First-principles data

## H interstitial near the amorphous Al2O3/amorphous SiO2 interface, 3.5 Å deep in the amorphous SiO2 measured from interface #2, number of bonds: 1 to O for charge +1 e, 2 to Al for charge -1 e
TASK results
remark: one site in one model; shallow levels aren't counted; its depth differs with its charge
stable charge state at the VBM of amorphous Al2O3: 1 e
stable charge state at the CBM of amorphous Al2O3: -1 e